Computed values

Q: What does r2SCAN+rVV10 give for MnBiNbO5 (space group P1)?
A: The max. atomic spin moment m_s is 4.291 Bohr magnetons.

Q: What does hybrid DFT (HSE06) give for a neutral Ru vacancy defect (VRu) (14-fold site) in Al₃Ni₂CoRu₂ (space group R3m) (calculated in a cell of 32 atoms)?
A: The electronic DOS in a window of about ±0.4 eV centered on the Fermi energy is 0.232 states/eV per atom, the spin polarisation near the Fermi level is 10.44 %, the net spin magnetic moment per cell is 12.82 Bohr magnetons and the max. atomic spin moment m_s is 2.368 Bohr magnetons.

Q: What does LDA+SOC give for CrScAs₂ (space group R3̄m)?
A: The theoretical band gap is 0.0 eV.

Q: What does DFT (PBEsol) give for a neutral Sc-on-Y antisite in YSc4 (space group C2/m) (30-atom cell)?
A: The electronic DOS in a window of about ±0.4 eV centered on the Fermi energy is 1.763 states/eV per atom.

Task: estimate the DFT (r2SCAN) result for a neutral Zn vacancy defect (VZn) (site 1 of 3) in Zn₆MgO₇ (space group Imm2) (28 atoms per supercell, pure elements as reference).
Answer: formation enthalpy 6.2 eV

Q: What does DFT (PBEsol) give for a neutral Sb vacancy defect (VSb) (next to 4 Ga) in ordered In₀.₂Ga₀.₈As₀.₄Sb₀.₆ (space group Cm) (calculated in a cell of 30 atoms)?
A: The average outward movement of the atoms coordinating the defect site is -0.504 Å and the maximum host-atom displacement Δr_max is 0.732 Å.

Q: What does rev-vdW-DF2 give for a Br substitutional on C (BrC) in aluminum tetraoxycarbide (space group Cmc2₁) (substituted fraction x = 1/6)?
A: The net spin magnetic moment per cell is 1 Bohr magnetons and the max. atomic spin moment m_s is 0.139 Bohr magnetons.

Task: estimate the hybrid DFT (HSE06) result for a 2D slab of Mn₂TiS₆.
Answer: IP 6.1 eV